r2SCAN with spin–orbit coupling gives valence-band holes in Cu2MoO4 in Fddd a highest power factor over relaxation time (300 K) of 5.2 ×10¹⁰ W/(m K² s), a highest power factor over relaxation time (600 K) of 12 ×10¹⁰ W/(m K² s) and a highest power factor over relaxation time (900 K) of 17 ×10¹⁰ W/(m K² s).